Computed values

## InGa3N4 (space group Pmn21), Sn substituting for Ga (site 3 of 3), 16.7% Sn
DFT (PBEsol) results
a-axis lattice constant: 3.306 Å
lattice constant b: 11.58 Å
c-axis length: 5.419 Å
mean distance between the dopant and its 4 nearest neighbours: 2.115 Å
volumetric strain based on volume per atom: 5.452 %